Calculated properties

Calculations on Sc2SiGeO7 in Cm with optB86b-vdW (remark: doubtful: it includes the strain energy of another functional's geometry) yield an energy of mixing ΔE_mix (reference states: Sc2Si2O7 and Sc2Ge2O7, both in space group C2/m) of 4.691 meV atom⁻¹.